First-principles data

Gd on Al's site in Al7BN8 (Cm) (an ordered alloy, on the 4b site with 4 N neighbours at a mean 1.90 Å) was studied in DD-RSH-CAM (remark: this charge state isn't settled), where its nearest-neighbour distance dNN of Gd (neighbour: N), charge +4 equals 2.15 Å, its displacement of Gd from the lattice site in charge state +4 equals 0.97 Å, its nearest-neighbour distance dNN of Gd (neighbour: N), charge +3 equals 2.15 Å and its displacement of Gd from the lattice site in charge state +3 equals 0.92 Å.